| crystal | space group | theory | result |
|---|---|---|---|
| Rb2AgEuCl6 | Fm-3m | hybrid DFT (HSE06) | calculated E_g^dir 1.11 eV |
| Fe1 Mn2 Mo1 O6 | P1 | r²SCAN+U | electric field gradient (EFG) V_zz at iron nuclei 4.20 ×10²¹ V/m²; EFG asymmetry (Fe) 0.35; electric field gradient (EFG) V_zz at molybdenum nuclei 10.4 ×10²¹ V/m²; EFG asymmetry (Mo) 0.01; magnitude of C_Q(Mo) 5.52 MHz; highest-frequency Mo NQR line 1.66 MHz |
| Co1 Hf1 Rh2 | P4/mmm | DFT (r2SCAN) | ΔH_f -0.62 eV atom⁻¹ |
| Au2 La2 Pt1 | C2/m | DFT (r2SCAN) | incompressibility 66 GPa |
| Ga2 In2 Mg7 | C2/m | DFT (r2SCAN) | reflectance at 450 nm 82 %; reflectance at 550 nm 82 %; reflectance at 633 nm 81 %; reflectance at 650 nm 81 % |
| As1 Cu1 Sr1 | P-6m2 | DFT (r2SCAN) | volume per atom 22.4 Å³ per atom |
| Pd2Cu2Ag7 | C2/m | DFT (r2SCAN) | reflectance at 450 nm 54 %; reflectance at 550 nm 59 %; reflectance at 633 nm 63 %; reflectance at 650 nm 64 % |
| CsAuS2 | P4/mbm | r²SCAN+rVV10 | shortest Au–S bond length 2.37 angstrom; shortest Cs–S bond length 3.57 angstrom |
| Mn1 Ni1 P6 | C2/m | DFT (r2SCAN) | Mn magnetic moment 1.20 μ_B; Ni magnetic moment -0.16 μ_B |
| Br5 Fr1 Rb4 | Immm | r²SCAN+rVV10 | rubidium 4p occupation number per atom 6.0; centroid of the occupied Rb 4p PDOS (E_VBM = 0) -8.90 eV; bromine 4p occupation number per atom 5.8; centroid of the occupied Br 4p PDOS (E_VBM = 0) -0.48 eV |
| Ca4Ni | Pm-3m | DFT (r2SCAN) | average Bader volume of Ca 27.2 Å3; average Bader volume of Ni 64.4 Å3 |
| Ca3In2Ga2 | C2/m | DFT (r2SCAN) | shear modulus 27.9 GPa; Young modulus 68.8 GPa; Poisson's ratio 0.23; density 4.28 g/cm3; bulk modulus of elasticity 42.1 GPa; Ranganathan–Ostoja-Starzewski anisotropy index 0.68 |
| Mn2 Na3 Pu1 S6 | C2/m | DFT (r2SCAN) | manganese 3d occupation number per atom 5.2; normalized first moment of the occupied Mn 3d projected density of states about E_F -3.26 eV; plutonium 6d occupation number per atom 2.4; plutonium 5f occupation number per atom 5.1; normalized first moment of the occupied Pu 5f projected density of states about E_F -1.51 eV; sulfur 3p occupation number per atom 4.9 |
| Bi2 Ti1 Y6 | P-62m | r²SCAN+rVV10 | Ti magnetic moment 1.44 μ_B |
| O6 Te1 Tl1 U1 | Imma | DFT (r2SCAN) | ΔH_f -2.01 eV atom⁻¹ |
| ordered W0.25Mo0.75TeSe | P3m1 | r²SCAN+rVV10 | electric field gradient (EFG) V_zz at tungsten nuclei -20.4 ×10²¹ V/m²; EFG asymmetry (W) 0.00 |